Cd3 Mg2 O6 Zn1 in P1, #1 / DFT-LDA (remark: doubtful: it includes the strain energy of another functional's geometry) / mixing enthalpy with respect to Cc MgZn$_2$O$_3$ and Cc MgCd$_2$O$_3$: 10.13 meV atom⁻¹